DFT results

With optB88-vdW//rev-vdW-DF2, we obtain for the reaction MoCp(CO)2(NO)* → MoCp(CO)2* + NO* on Mo(321) (remark: the same calculation in rev-vdW-DF2 missed its lab check; it probably has a faster way to split; only an estimate, as no saddle converged) a barrier height from the adsorbed reactant to the transition state of 0.60 eV and an apparent activation energy relative to the gas-phase reactant of -5.46 eV.

Calculations on breakdown of CCHCC already adsorbed on ruthenium (10-15) into CHC* and C2* with rev-vdW-DF2 (remark: this method missed its lab check) yield a barrier height from the adsorbed reactant to the transition state of 0.58 eV.

With optB88-vdW//rev-vdW-DF2, we obtain for the reaction O2* → 2 O* on Rh(111) precovered with 1.9 acac per nm² (1.57 nm² cell, acac: acetylacetonate) (remark: the same calculation in rev-vdW-DF2 missed its lab check on clean surfaces' barriers) a barrier height from the adsorbed reactant to the transition state of 0.07 eV and a reverse E_a relative to isolated adsorbed products of 2.56 eV.